Formula & Space group & System & Theory & Remark & Result \\
\hline
K$_3$NaS$_6$Sn$_4$ & Cm & - & r2SCAN+rVV10 & - & atomic volume 28 Å^3/atom \\
La$_4$O$_{13}$Si$_3$Yb & P6$_3$ & - & DFT-r2SCAN & - & atomic volume 14 Å^3/atom \\
AsCsO$_8$TiW (0001) surface & P3 & - & DFT-r2SCAN & - & surface energy γ 0.3 J m-2 \\
Na$_5$Sc$_3$Se$_4$ & P$\bar{3}$m1 & - & DFT-r2SCAN & - & net magnetic moment μ 0.0 μ_B/atom \\
PrFeO4 & Cmc21 & double counting: following, bands: pbesol, kelvin: 600, wavelength: 633 & PBEsol+DMFT at 600 K with no U on the anions & 4f levels left out & PM-state gap in the DMFT optical-response calculation 0.4 eV; reflectivity at 633 nm (DMFT) 37 %; DMFT absorption coefficient at 633 nm 32.7 per μm; threshold energy hν for an absorption coefficient of 5 per μm (insulator, DMFT) 0.8 eV; α$_{sol}$ (200 nm film, DMFT) 93 % \\
CsLaSiO4 & P212121 & - & DFT-r2SCAN & - & formation energy -3.1 eV per atom \\
CrO$_8$TlV$_3$ & Cm & - & r2SCAN+U & - & formation energy -2.3 eV per atom \\
P$_2$Si$_7$Zn & P$\bar{4}$m2 & carriers: electrons & DFT-HSE06 & or more & maximum eigenvalue of the electron effective mass tensor at the HSE06 level 50 m₀ \\
CuLi$_2$P & F$\bar{4}$3m & - & r2SCAN+rVV10 & - & rigidity modulus 56 GPa; Young's modulus 136 GPa \\
Hg$_2$Se$_6$Ta$_3$ & P3m1 & gap: HSE06, wavelength: 193, period: 100, width: 30, height: 150 & r2SCAN+rVV10, with independent particles & - & optical constant n of the film at a wavelength of 193 nm 1.89; optical constant k of the film at 193 nm 2.03 \\
AlInMgS$_4$ & Imma & - & r2SCAN+rVV10 & - & formation energy -1.2 eV per atom \\
Nb6InSi & Pmna & - & linear response in r2SCAN & - & electron-phonon coupling constant λ 1.55 \\
AlGaMgO$_4$ & Imma & - & a fit to the RPA's screening (on r2SCAN's bands) & - & inverse range of the dielectric screening 1.47 Å⁻¹ \\
Al$_2$CoO$_{18}$Sr$_6$Ta$_3$ & Immm & - & r2SCAN+rVV10 & - & rigidity modulus 123 GPa; Young's modulus 305 GPa \\
Cu$_2$O$_3$Si & Pmmn & - & r2SCAN+U+rVV10 & - & computed minimum direct band gap 0.58 eV \\
AlSiY (10$\bar{1}$1) surface & P$\bar{6}$m2 & - & DFT-r2SCAN & - & surface energy γ 1.1 J m-2 \\
Ni$_2$P$_2$Rb & I4/mmm & - & DFT-r2SCAN & - & compression modulus 47 GPa \\
F$_5$Hg$_2$Te & C2 & wavelength: 326, thickness: 10 & DFT-r2SCAN & - & reflectance difference between polarizations at 326 nm 28 points \\
Bi$_2$OSr$_3$ & Pbam & temperature: 300, bands: hse06 & Boltzmann transport at a constant relaxation time (r2SCAN's bands fitted to HSE06's, with spin-orbit coupling) & - & intrinsic (undoped) thermoelectric power at 300 K -47 μV/K \\
Mg$_5$Sb$_{12}$Sn$_6$Zn (100) surface & P1 & - & DFT-r2SCAN & may be polar & surface energy γ 0.6 J m-2 \\
Ge$_2$LiSbTe$_4$ (0001) surface & R3m & - & r2SCAN+rVV10 & - & surface energy γ 0.4 J m-2 \\
lithium thiophosphate (Li$_3$PS$_4$) & I$\bar{4}$2m & (101) face & DFT-r2SCAN & perhaps lowered by a distortion & surface energy γ 0.6 J m-2 \\
AsRuSb (001) surface & P2$_1$/c & - & r2SCAN+rVV10 & - & surface energy γ 1.5 J m-2 \\
AlCuMg$_{14}$O$_{16}$ & Pmmm & - & DFT-HSE06 & - & ρ$_{calc}$ 3.84 g/cc; decomposition energy (negative if stable) 50 meV/atom \\
KBa2CaHf3TaO12 & P1 & - & DFT-r2SCAN & - & net magnetic moment μ 0.0 μ_B/atom \\
FeNi2Pd & P4/mmm & - & DFT-r2SCAN & - & atomic volume 12 Å^3/atom \\
Bi$_2$Ca$_{11}$O$_{11}$ & Pmna & - & DFT-r2SCAN & - & transparency bandwidth above the lowest plasmon energy 0.00 eV; width of the hyperbolic energy window 0.56 eV; C* 26; L* value 66; a* 3; b* color value (+ yellow, − blue) 26 \\
As$_2$GaIn$_2$LiSe$_2$ (001) surface & P$\bar{4}$m2 & - & r2SCAN+rVV10 & - & VBM depth below vacuum 4.5 eV \\
B$_4$OSc$_2$Ti & R$\bar{3}$m & - & DFT-r2SCAN & - & compression modulus 215 GPa \\
Sc3HgO & Pm-3m & - & DFT-r2SCAN & - & formation energy -1.6 eV per atom \\
AgLi$_2$Sb & F$\bar{4}$3m & gap: G0W0, wavelength: 365, period: 100, width: 30, height: 150 & Meep, on r2SCAN with the gap of G₀W₀@r2SCAN & - & wire grid polarizer contrast ratio at 365 nm 56.6 dB; wire-grid transmittance T at λ = 365 nm 56 % \\
orthorhombic Ag2MgSiTe4 & No. 31 & temperature: 300 & Boltzmann equation in PET-MAD, on a structure that the potential relaxed and DFT didn't & - & average lattice thermal conductivity at 300 K from the Boltzmann transport equation with a machine-learned potential 1.10 W/(m·K); lattice thermal conductivity (LTC) along the highest-LTC direction, MLFF-based BTE, 300 K 1.18 W/(m·K); min. principal κ$_L$ (300 K, BTE, MLIP) 1.02 W/(m·K); κ$_L$,max/κ$_L$,min at 300 K (MLIP, BTE) 1.16; MLIP-BTE average κ$_{lat}$ at 300 K with no isotope scattering 1.12 W/(m·K); mode-averaged relative phonon linewidth ⟨Γ/ω⟩ (MLFF + BTE, 300 K) 2.99 % \\